First-principles data

PET-OMat-S (machine-learned potential) run on Cd2MgPbTeSSe2 (P1) finished: bulk modulus = 28 GPa
rVV10 run on PbInS3 (P-31m) finished: bulk modulus = 28 GPa
MACE-MPA-0 (machine-learned potential) run on AgYNa2Br6 (R3) finished: bulk modulus = 11 GPa
DFT-PBEsol run on AlYLaCd (F-43m) finished: bulk modulus = 59 GPa
MACE-MPA-0 (machine-learned potential) run on RbK3AuICl2 (Pm) finished: bulk modulus = 15 GPa
DFT-PBEsol run on InSc4B2S (P-6m2) finished: bulk modulus = 86 GPa
PET-MAD-S 1.6+D3(BJ) (machine-learned potential) run on Al3NP2 (P3m1) finished: bulk modulus = 100 GPa
PET-OMAD-S (machine-learned potential) run on Rb4CsICl4 (Imm2) finished: bulk modulus = 14 GPa
SevenNet-0 (machine-learned potential) run on Al4N2PSb (Pm) finished: bulk modulus = 90 GPa
DFT-PBEsol run on Ti2MoCu (P4/mmm) finished: bulk modulus = 157 GPa
DFT (LDA) run on Bi2BaTe4 (R-3m) finished: bulk modulus = 42 GPa
rVV10 run on Ti3ZrP2Se4 (Pm) finished: bulk modulus = 53 GPa
DFT-HSE06 run on Zr2TiRh (P4/mmm) finished: bulk modulus = 135 GPa
EAM (force field) run on CuPtZr4 (I422) finished: bulk modulus = 120 GPa
DFT-HSE06 run on CoNbSi (F-43m) finished: bulk modulus = 217 GPa
DFT-PBEsol run on ScMgTlI2Br4 (C2) finished: bulk modulus = 17 GPa